{"compound": "GaCl insertion step at the H₃CH₂Si–OH bond", "method": "CCSD(T) at the basis limit", "BE of the complex [kJ/mol]": 32.37, "insertion barrier ΔE‡ [kJ/mol]": 135.80, "ΔEr [kJ/mol]": 23.71}
{"compound": "arsenic dopant replacing germanium at site 2 of atomic plane 2 (coordinated by 4 Ge) at the interface between germanium and amorphous Ti₀.₅₀Ge₀.₅₀, sample 1", "method": "r²SCAN (VASP, unrelaxed, k points: 4)", "ΔE_seg (bulk reference) [eV]": -0.51, "change in n-type Schottky barrier height [eV]": -0.260}
{"compound": "adsorbed oxygen on a single-layer Rh skin on Pt(111)", "method": "the mean of r²SCAN and BEEF-vdW", "E_ads(O) at 1/4 ML [eV]": -2.51, "differential O adsorption energy from 1/4 to 1/2 ML [eV]": -1.99, "incremental adsorption energy of O from 1/2 to 1 ML coverage [eV]": -1.48, "ΔΦ at 1/4 ML [eV]": 0.36, "perpendicular stretch frequency ν⊥ of O adatoms at 1/4 ML [cm^-1]": 430, "energy of interchanging the first and second layers of the O-covered surface [eV per atom]": 0.31}
{"compound": "B-doped a-Ti₀.₅₀Si₀.₅₀/Si contact (sample 7, dopant on Si site 11 in the film, coordination 7 Ti + 2 Si)", "method": "a tunnelling model on HSE06 + SOC", "log10(contact resistivity in ohm-cm²)": -8.51}
{"compound": "Σ17(410) grain boundary in Cu with substitutional O at the loose site", "method": "r²SCAN (our DFT code, on a learned potential's structure, mesh ang: 32)", "GB segregation energy E_seg per defect [eV]": -0.98}
{"compound": "O* on strained Ni(111) (ε = +1.5%)", "method": "HSE06 (our DFT code)", "E_ads(O) at 1/4 ML [eV]": -2.39, "ΔΦ at 1/4 ML [eV]": 1.52}
{"compound": "Ru grain boundary on (202̄3) with interstitial hole 1 occupied by O", "method": "LDA (CP2K, on a learned potential's structure)", "resistance-area product [fΩ m²]": 0.714}
{"compound": "B_Si on the film side of the a-Ti₀.₅₀(Si,Ge)0.50/Si₀.₅Ge₀.₅ contact (wide sample 9, site 4, neighbors: 3 Ti + 1 Ge + 2 Si)", "method": "r²SCAN (VASP, relaxed)", "ΔE_seg (bulk reference) [eV]": -0.22, "change in n-type Schottky barrier height [eV]": 0.057, "dopant-induced volume change [Å³]": -6.55}
{"compound": "a (10-12) grain boundary in Ru with C in hole 1", "method": "r²SCAN (CP2K, on a learned potential's structure, mesh ang: 28, transmission mesh ang: 130)", "resistance-area product [fΩ m²]": 0.672}
{"compound": "S-doped Mo Σ11(332) GB (interstitial site 2)", "method": "HSE06 (our DFT code, on a learned potential's structure, coarse mesh)", "GB segregation energy E_seg per defect [eV]": -2.75}
{"compound": "Ga for Ge in the film (site 6, with 7 Ti and 2 Si as neighbours) at a contact of amorphous Ti0.62(Si,Ge)0.38 on Si0.5Ge0.5, sample 4", "method": "HSE06 + SOC", "ΔE_seg (bulk reference) [eV]": -0.42, "change in n-type Schottky barrier height [eV]": -0.02}
{"compound": "P hopping along Si⁴⁺-O-Si⁴⁺ in amorphous SiO2, model F (across 5: Si-O-Si 117°) with charge +1", "method": "HSE06", "E_f (relative to the atom in c-Si and the same-charge host) [eV]": 1.99}
{"compound": "Σ5(310) molybdenum grain boundary with co-segregated interstitial carbon (site 1) and interstitial oxygen (site 3)", "method": "r2SCAN", "grain boundary expansion [Å]": 1.04, "resistance-area product [fΩ m²]": 1.621}
{"compound": "Ga dopant occupying Si site 1 in plane 1 of an amorphous Ti₀.₅₀Si₀.₅₀ contact to Si (3 Ti and 3 Si nearest neighbors, sample 11)", "method": "r²SCAN (VASP, unrelaxed)", "ΔE_seg (bulk reference) [eV]": -0.9, "change in n-type Schottky barrier height [eV]": 0.028}
{"compound": "B dopant occupying Si site 1 in plane 1 of an amorphous Co₀.₅₀Si₀.₅₀ contact to Si (3 Co and 2 Si nearest neighbors, sample 1)", "method": "r²SCAN (our DFT code, on VASP's structure)", "ΔE_seg (bulk reference) [eV]": -0.14, "change in n-type Schottky barrier height [eV]": 0.01}
{"compound": "germanium migrating along a path of two O-substituting CH₂ units joined by Si⁴⁺ at the interface between (110) silicon and SiO₂ (model D, around site 6, with Si–O–Si angles of 127° and 123°)", "method": "HSE06", "formation energy with respect to the atom in crystalline silicon [eV]": 4.91, "reaction energy ΔE for the diffusion step [eV]": -0.840, "migration energy [eV]": 0.34}